Relaxed structures from a DFT study of these cases:
- tricarbonyl(trimethylenemethane)ruthenium adsorbed on a full inhibitor layer of CF3C2H4SH (bound by CF3C2H4SH → C3H4SF3* + ½ H2; 5.6 per nm²) on bare TiN(100)
- the reaction [C3H4F3S]* + Ru(tmm)(CO)3 → [C3H4F3S]Ru(tmm)(CO)2* + CO (Ru(tmm)(CO)3 = tricarbonyl(trimethylenemethane)ruthenium) at a full inhibitor layer of CF3C2H4SH (bound by CF3C2H4SH → C3H4SF3* + ½ H2; 5.6 per nm²) on bare TiN(100)
- the reaction Ru(tmm)(CO)3 → Ru(tmm)(CO)2* + CO* (Ru(tmm)(CO)3 = tricarbonyl(trimethylenemethane)ruthenium) at a full inhibitor layer of CF3C2H4SH (bound by CF3C2H4SH → C3H4SF3* + ½ H2; 5.6 per nm²) on bare TiN(100)
- tricarbonyl(trimethylenemethane)ruthenium adsorbed on a full inhibitor layer of CF3C2H4SH (bound by CF3C2H4SH → C3H4SF3* + ½ H2; 5.6 per nm²), less one molecule per cell, on bare TiN(100)
- the reaction Ru(tmm)(CO)3 → Ru(tmm)(CO)2* + CO* (Ru(tmm)(CO)3 = tricarbonyl(trimethylenemethane)ruthenium) at a full inhibitor layer of CF3C2H4SH (bound by CF3C2H4SH → C3H4SF3* + ½ H2; 5.6 per nm²), less one molecule per cell, on bare TiN(100)
- the reaction [C3H4F3S]* + Ru(tmm)(CO)3 → [C3H4F3S]Ru(tmm)(CO)2* + CO (Ru(tmm)(CO)3 = tricarbonyl(trimethylenemethane)ruthenium) at a full inhibitor layer of CF3C2H4SH (bound by CF3C2H4SH → C3H4SF3* + ½ H2; 5.6 per nm²), less one molecule per cell, on bare TiN(100)

They can include metastable forms and reference structures, such as a clean host or a free molecule. Learned potentials proposed many of the starting structures, and made any amorphous part.

A slab (C34F27H42N80O3RuS9Ti80), relaxed in r2SCAN+rVV10 with the first 80 atoms held:
276
Lattice="13.3585 0 0 0 13.3585 0 0 0 30" pbc="T T F"
N 0 0 6
N 6.679 0 6
Ti 4.676 0.668 6
Ti 11.355 0.668 6
N 2.672 1.336 6
N 9.351 1.336 6
Ti 0.668 2.004 6
Ti 7.347 2.004 6
N 5.343 2.672 6
N 12.023 2.672 6
Ti 3.34 3.34 6
Ti 10.019 3.34 6
N 1.336 4.008 6
N 8.015 4.008 6
Ti 6.011 4.676 6
Ti 12.691 4.676 6
N 4.008 5.343 6
N 10.687 5.343 6
Ti 2.004 6.011 6
Ti 8.683 6.011 6
N 0 6.679 6
N 6.679 6.679 6
Ti 4.676 7.347 6
Ti 11.355 7.347 6
N 2.672 8.015 6
N 9.351 8.015 6
Ti 0.668 8.683 6
Ti 7.347 8.683 6
N 5.343 9.351 6
N 12.023 9.351 6
Ti 3.34 10.019 6
Ti 10.019 10.019 6
N 1.336 10.687 6
N 8.015 10.687 6
Ti 6.011 11.355 6
Ti 12.691 11.355 6
N 4.008 12.023 6
N 10.687 12.023 6
Ti 2.004 12.691 6
Ti 8.683 12.691 6
Ti 0 0 8.112
Ti 6.679 0 8.112
N 4.676 0.668 8.112
N 11.355 0.668 8.112
Ti 2.672 1.336 8.112
Ti 9.351 1.336 8.112
N 0.668 2.004 8.112
N 7.347 2.004 8.112
Ti 5.343 2.672 8.112
Ti 12.023 2.672 8.112
N 3.34 3.34 8.112
N 10.019 3.34 8.112
Ti 1.336 4.008 8.112
Ti 8.015 4.008 8.112
N 6.011 4.676 8.112
N 12.691 4.676 8.112
Ti 4.008 5.343 8.112
Ti 10.687 5.343 8.112
N 2.004 6.011 8.112
N 8.683 6.011 8.112
Ti 0 6.679 8.112
Ti 6.679 6.679 8.112
N 4.676 7.347 8.112
N 11.355 7.347 8.112
Ti 2.672 8.015 8.112
Ti 9.351 8.015 8.112
N 0.668 8.683 8.112
N 7.347 8.683 8.112
Ti 5.343 9.351 8.112
Ti 12.023 9.351 8.112
N 3.34 10.019 8.112
N 10.019 10.019 8.112
Ti 1.336 10.687 8.112
Ti 8.015 10.687 8.112
N 6.011 11.355 8.112
N 12.691 11.355 8.112
Ti 4.008 12.023 8.112
Ti 10.687 12.023 8.112
N 2.004 12.691 8.112
N 8.683 12.691 8.112
Ti 4.668 0.68 10.233
Ti 11.365 0.664 10.233
Ti 0.66 2.018 10.232
Ti 7.349 1.99 10.224
Ti 3.334 3.327 10.232
Ti 10.003 3.335 10.22
Ti 6 4.686 10.232
Ti 12.701 4.655 10.239
N 10.688 5.346 10.241
Ti 2.014 6.022 10.221
Ti 8.669 6.006 10.211
N 13.355 6.678 10.243
Ti 4.69 7.341 10.22
Ti 11.344 7.371 10.228
Ti 0.681 8.69 10.213
Ti 7.353 8.695 10.241
Ti 3.337 10.035 10.231
Ti 10.027 10.003 10.229
Ti 6.02 11.341 10.224
Ti 12.68 11.361 10.239
Ti 2.007 12.679 10.223
Ti 8.679 12.704 10.237
N 0.007 0.005 10.272
N 2.661 1.332 10.267
N 9.358 1.337 10.268
N 5.347 2.678 10.267
N 12.014 2.672 10.268
N 1.34 4.015 10.266
N 7.999 4.002 10.26
N 4.001 5.339 10.265
N 6.685 6.687 10.269
N 2.686 8.024 10.261
N 9.345 8.01 10.271
N 5.34 9.347 10.268
N 12.032 9.355 10.273
N 1.329 10.688 10.265
N 8.028 10.692 10.272
N 4.017 12.029 10.268
N 10.679 12.02 10.27
N 6.669 13.353 10.267
Ti 10.688 5.344 12.23
N 8.699 5.95 12.241
Ti 13.349 6.672 12.24
N 0.708 8.629 12.241
N 11.381 0.612 12.28
N 4.639 0.73 12.294
N 7.372 1.945 12.261
N 0.629 2.075 12.292
N 3.369 3.282 12.278
N 9.969 3.4 12.263
N 5.974 4.743 12.287
N 1.983 6.081 12.257
N 4.706 7.292 12.251
N 7.32 8.744 12.307
N 10.056 9.949 12.273
N 3.31 10.08 12.298
N 6.044 11.294 12.254
N 12.658 11.416 12.3
N 2.034 12.63 12.253
N 8.647 12.759 12.285
Ti 0.022 0.007 12.371
Ti 2.653 1.32 12.372
Ti 9.383 1.355 12.367
Ti 5.359 2.68 12.371
Ti 12.007 2.68 12.379
Ti 1.347 4.017 12.371
Ti 7.974 3.987 12.365
N 12.686 4.68 12.428
Ti 3.978 5.335 12.36
Ti 6.717 6.691 12.376
N 11.355 7.346 12.381
Ti 2.71 8.036 12.361
Ti 9.346 7.994 12.393
Ti 5.326 9.334 12.379
Ti 12.05 9.348 12.379
Ti 1.313 10.67 12.377
Ti 8.046 10.69 12.373
Ti 4.03 12.027 12.37
Ti 10.67 12.011 12.378
Ti 6.658 13.344 12.371
S 1.51 0.416 14.513
S 10.86 1.892 14.523
S 6.784 3.121 14.512
S 2.689 4.503 14.51
S 8.243 7.105 14.528
S 4.166 8.416 14.525
S 0.165 9.773 14.509
S 9.497 11.193 14.517
S 5.484 12.435 14.512
H 1.509 6.577 14.719
H 9.632 3.926 14.991
H 5.539 5.102 15.12
F 12.396 6.685 15.134
H 12.235 11.71 15.137
H 8.177 13.136 15.087
H 4.148 0.959 15.21
H 0.158 2.273 15.194
H 7.051 9.089 15.216
H 2.858 10.322 15.226
C 1.8 5.789 15.424
H 0.131 4.406 15.516
C 10.28 3.262 15.574
C 8.892 12.506 15.625
C 4.887 0.32 15.7
C 0.921 1.669 15.691
C 6.176 4.396 15.66
C 7.715 8.379 15.718
C 3.56 9.647 15.722
C 12.907 11.029 15.667
H 1.761 2.31 15.949
H 11.151 3.825 15.894
H 9.746 13.122 15.897
H 5.739 0.935 15.979
H 7.048 4.936 16.024
H 8.611 8.909 16.036
H 4.42 10.226 16.05
H 0.408 11.6 16.012
C 0.582 5.196 16.122
H 2.484 6.236 16.14
C 12.863 6.211 16.334
H 8.561 2.301 16.427
H 4.496 3.279 16.427
H 1.962 8.463 16.547
H 11.269 9.87 16.451
H 12.786 0.45 16.64
H 6.072 7.275 16.582
H 7.292 11.409 16.551
H 3.357 12.467 16.605
C 9.52 2.695 16.764
C 5.412 3.737 16.799
C 12.182 10.343 16.815
C 8.239 11.866 16.84
C 0.335 0.985 16.915
C 7.018 7.718 16.898
C 2.889 8.927 16.885
C 4.277 12.972 16.903
F 11.804 5.701 16.971
F 13.282 7.28 17.035
H 0.839 4.764 17.091
H 10.071 1.878 17.233
H 6.011 2.963 17.283
H 7.638 6.931 17.329
H 3.536 8.149 17.296
H 12.798 9.569 17.274
H 8.867 11.085 17.271
H 4.954 12.224 17.321
H 1.033 0.271 17.357
F 8.882 4.912 17.356
F 4.314 5.763 17.375
F 11.242 12.431 17.414
F 7.324 0.596 17.478
F 12.463 2.905 17.508
F 3.243 1.634 17.557
F 6.012 9.76 17.556
F 1.857 10.936 17.6
O 10.238 7.972 17.654
C 9.237 3.697 17.856
C 5.018 4.705 17.881
C 11.796 11.298 17.91
C 3.917 0.553 18.024
C 13.308 1.959 17.995
C 6.704 8.681 18.011
C 2.527 9.836 18.029
C 7.94 12.84 17.95
F 0.995 2.624 18.511
F 6.08 5.229 18.514
F 8.227 3.282 18.639
F 7.807 9.168 18.611
F 9.035 13.269 18.597
F 4.982 1.03 18.684
F 10.291 3.919 18.655
C 10.513 7.69 18.734
F 3.591 10.281 18.71
F 10.881 10.758 18.742
F 12.835 11.684 18.667
F 4.237 4.132 18.802
F 1.718 9.211 18.907
F 7.124 12.297 18.867
F 3.119 13.317 18.928
F 12.673 1.353 19.007
F 5.95 8.114 18.963
O 13.021 5.082 19.725
C 12.22 5.845 20.018
H 12.424 9.644 20.37
Ru 10.952 7.189 20.511
C 9.421 6.06 20.746
O 8.493 5.411 20.902
C 12.471 8.769 21.004
H 10.028 9.853 20.957
H 0.103 8.375 21.198
C 10.137 8.981 21.588
C 11.449 8.574 21.985
H 9.303 8.754 22.24
C 11.513 7.328 22.682
H 12.484 6.906 22.909
H 10.707 7.064 23.356
